Calculations on the recoil ejection of Si(OH)2 from the surface of rearranged form of amorphous SiO2 with OH, then modified (added HF: 0.7 per nm²) (kick along the outward normal to the group Si(OH)2 as a whole, which has 2 Si-O bonds to the surface and whose Si lies 2.52 Å below the highest atom, 1.45 nm² cell at 0 K, one trajectory after a recoil of 16.64 eV, the departing fragment being the kicked atoms with any ligands that hung on them, less any that have broken away) with r2SCAN molecular dynamics (remark: a learned potential made the glass) yield a restoring force on the departing fragment at 7.54 fs of 6.17 eV/Å, a restoring force on the departing fragment at 15.09 fs of 6.76 eV/Å, a restoring force on the departing fragment at 24.29 fs of 6.05 eV/Å, a restoring force on the departing fragment at 36.28 fs of 3.10 eV/Å, a restoring force on the departing fragment at 48.28 fs of 2.35 eV/Å and a restoring force on the departing fragment at 63.28 fs of 3.32 eV/Å.